amorphous oxide with a metal composition of In:Ga:Zn = 1:3:2, O atom (neighbours Ga at 1.83 Å (which has 4 O), Ga at 1.86 Å (3 O), Zn at 1.99 Å (4 O); 3.2 Å from the defect) at an O vacancy holding one H (charge 0; as H on metal; the missing O was bonded to 3 Ga; nearest metals Ga at 1.8 Å, Ga at 1.8 Å, Ga at 2.0 Å, Ga at 3.5 Å and Zn at 3.5 Å) by LAK on r2SCAN geometries (remark: not checked against measurements; a learned potential made the glass; it may ionize in a larger cell; this form is never the stable one in HSE06) -> isotropic component of the ¹⁷O hyperfine tensor -71.2 MHz, smallest-magnitude ¹⁷O A-tensor principal component -63.1 MHz, intermediate-magnitude principal component of the oxygen-17 hyperfine interaction -63.5 MHz, principal ¹⁷O hyperfine coupling constant of largest magnitude -87.0 MHz
zirconium-doped, cation-deficient AlN, hexagonal BN-like polymorph with planarity enforced, 12.5% dopant and 4.17% compensating vacancies on cation sites, no applied stress, one SQS realization with cell contents Al40Zr6N48 by r2SCAN+rVV10 -> cell volume divided by the number of cation sites 20.66 Å3, axial ratio c/a 1.270
TaSi2 (P6422), (10-11) surface, outer planes as cut: Si/Si/Si/Si at depths of 0.0/0.6/0.7/1.3 Å by rev-vdW-DF2 (remark: not checked against measurements) -> work function 5.2 eV [observed: TaSi2 (P6222): work function 4.71 eV (298 K)]
the reaction H2O* + Cl* → HCl* + OH* on Al/Sc-terminated Al3Sc(111) by rev-vdW-DF2 -> r(O···H) of the scissile bond in the transition structure 1.36 Å, H–Cl distance in the transition state, forming bond 1.45 Å, imaginary frequency of the transition state (magnitude, rigid slab) 188 cm⁻¹, total net Bader charge of the adsorbed species in the TS geometry -0.92 e, ZPVE correction to the forward barrier height -0.11 eV
a-InGaZnO4 obtained at a quenching rate of 270 K ps⁻¹, O atom (bonded to 2 Ga and 1 Zn; 1.95 Å from the defect) at an O vacancy holding two H (charge +2; as one H on metal and a hydroxyl; the missing O was bonded to 2 In and 1 Ga; nearest metals Ga at 1.8 Å, In at 2.4 Å, Zn at 2.9 Å, In at 3.0 Å and In at 3.7 Å) by DFT-r2SCAN (remark: such values missed their lab check; a learned potential made the glass; the sign means little, as η is near 1) -> C_Q(¹⁷O) 3.25 MHz, quadrupolar asymmetry 0.94
c-Si, Be in an interstitial position (Be(i)), spin magnetic moments of 0 and 1 μB in charge states +2 and +1, respectively by DFT-r2SCAN (remark: this method missed its lab check) -> (2+/1+) charge transition level above the VBM 0.13 eV, (2+/1+) charge transition level below the CBM 0.64 eV
C on the Si site at the Σ11 (113)[1-10] symmetric tilt grain boundary of fluorite-structured CoSi2, with 1.07 solute atoms per square nanometre by r2SCAN + Landauer transport (remark: this method missed its lab check on pure metals' clean boundaries) -> excess specific resistance relative to the clean boundary 0.080 fΩ m², specific resistance 2.04 fΩ m², mean probability of electron backscattering at the interface 62.1 %, G/A (Landauer) 0.3037 ×10¹⁵ S/m²
Ge (No. 227), interstitial Fe at the extrinsic stacking fault on (111), defect charge 0, most favorable bulk site taken as zero by r2SCAN (VASP) (remark: not checked against measurements; the reference site may not be converged) -> E_seg (11.5 Å from the fault midplane, coordinated by 6 Ge) 0.149 eV
TiN (Fm-3m), (100) surface, 16.9 Å slab, relaxed in the 1×1 cell, cut between atomic planes 2.12 Å apart, with Ti and N outermost on both sides, for the Ti atom 2.18 Å below the outermost atom by DFT-r2SCAN -> outward displacement from the ideal bulk position -0.02 Å, lateral displacement relative to the bulk-terminated position 0.00 Å, q_Bader 1.76 e, nearest Ti–N separation 2.115 Å
Ca/Si co-substituted wurtzite AlN with cation-site fractions of 16.7% Ca and 16.7% Si, single-domain (0001) epitaxial film, -2% biaxial strain, alloy modeled by one Al32Ca8Si8N48 SQS by DFT-r2SCAN (remark: not checked against measurements) -> piezoelectric coefficient e31 -0.82 C/m², piezoelectric coefficient e15 -0.49 C/m², e31,f -0.91 C/m²
gaseous SiMeF, name: fluoro(methyl)silicon by ωB97M-V without VV10//ωB97X-D3(BJ) (remark: not checked against measurements) -> α_iso (static, electronic) 6.75 Å3
a free-standing (111) film of 5 cation layers cut from polar orthorhombic (Pca21) Hf0.5Zr0.5O2, polar axis c, Hf and Zr in alternate planes, with 3 H2O taken up on each face per 45 Å² cell by r2SCAN+rVV10 (remark: not checked against measurements) -> ⟨d(M–OH)⟩ for μ_2-OH on the P+ face 2.16 Å, mean Bader charge on OH bonded to 2 cations at the positive polar face -0.70 e, ⟨d(M–OH)⟩ for μ_3-OH on the P+ face 2.33 Å, mean Bader charge on OH bonded to 3 cations at the positive polar face -0.71 e, mean bond distance to the cation for 1-coordinate H2O on the positively polarised face 2.35 Å, mean Bader charge on H2O bonded to 1 cation at the positive polar face -0.01 e
the gas-phase dissociation B(OMe)2⁺ → B(OMe)⁺ + OCH3 by ωB97M-V//ωB97X-D3(BJ) (remark: not checked against measurements) -> 0 K dissociation energy 6.62 eV
(100) facet of LiF, top Li atom (originally bonded to 5 F) carrying 1 OCH3 (the surface has 1 F fewer), 1.18 nm² surface cell by r2SCAN+rVV10 -> Bader charge on Li 0.91 e, total net charge on the ligands (Bader) -0.90 e, Δz of the Li atom (positive outward) -0.01 Å, shortest Li-surface bond distance, d_min 1.93 Å, number of bonds still linking the Li atom to the surface 4
beta-Si3N4, O in an interstitial position (O(i)), lowest formation energy configuration for each q by DFT-HSE06 (remark: a doubtful state; it may have changed its form; not checked against measurements) -> ΔE_form (+2% biaxial strain, (001) plane, q = -2, EF at VBM) -586 meV
an adatom of Ni on free-standing monolayer 1T-SnSe2 by DFT-HSE06 (remark: a hybrid suits the metal reservoir poorly; not checked against measurements) -> defect formation energy in the neutral charge state, with the Ni chemical potential set by fcc Ni 0.07 eV